Simulation summary

Calculations on Si(111)(2×2) + 11.7 Br/nm², adsorbed on the bare adatom–rest-atom surface (1.53 nm² slab cell) with RPBE//r²SCAN+rVV10 (remark: a rebuilt layer, which a real surface needn't reach; r2SCAN+rVV10 missed its lab check on level shifts; this coverage is unstable against its neighbours, or a lower structure was missed) yield a shift of the vacuum level from the unmodified surface (against the potential deep in the slab) of 0.69 eV.
With rev-vdW-DF2//r²SCAN+rVV10, we obtain for Ge(100)-(2×1) with singly H-capped dimer atoms and 0.8 O/nm² adsorbed (1.28 nm² slab cell) (remark: r2SCAN+rVV10 missed its lab check on level shifts) a shift of the vacuum level from the unmodified surface (against the potential deep in the slab) of 0.01 eV.
With r²SCAN+rVV10, we obtain for β-Si3N4(10-10) (4.5 NH2/nm², 4.5 NH/nm²) after uptake of 3.0 HCl/nm² (1.32 nm² slab cell) a shift of the vacuum level from the unmodified surface (against the potential deep in the slab) of 1.47 eV.
With HSE06//r²SCAN+rVV10, we obtain for initially clean GaN(10-10) after adsorption of 18.3 H atoms per nm² (0.99 nm² slab cell) (remark: a rebuilt layer, which a real surface needn't reach) a shift of the vacuum level from the unmodified surface (against the potential deep in the slab) of 0.74 eV.
Calculations on 4H-SiC(000-1) with one H per top C atom, after an uptake of 12.2 H nm⁻² (0.98 nm² slab cell) with r²SCAN+rVV10 (remark: a rebuilt layer, which a real surface needn't reach; on the hexagonally stacked one of this polytype's two terraces; this method missed its lab check on level shifts) yield a shift of the vacuum level from the unmodified surface (against the potential deep in the slab) of 0.71 eV.
With rev-vdW-DF2//r²SCAN+rVV10, we obtain for the fluorinated MgO(111) surface, 13.1 bridge-bonded F per nm², carrying 6.6 adsorbed HF per nm² (0.92 nm² slab cell) (remark: a rebuilt layer, which a real surface needn't reach) a shift of the vacuum level from the unmodified surface (against the potential deep in the slab) of -0.35 eV.
With rev-vdW-DF2//r²SCAN+rVV10, we obtain for F-substituted TiO2-terminated tetragonal SrTiO3(001), initially bare, with 7.4 O per nm² each swapped for 2 F (1.21 nm² slab cell) (remark: a rebuilt layer, which a real surface needn't reach; the slab may be too thin) a shift of the vacuum level from the unmodified surface (against the potential deep in the slab) of -0.07 eV.
Calculations on initially bare Cu2O(111), after adsorbing 9.7 HBr per nm² (1.24 nm² cell) with r²SCAN+rVV10 (remark: a rebuilt layer, which a real surface needn't reach) yield a shift of the vacuum level from the unmodified surface (against the potential deep in the slab) of 0.19 eV.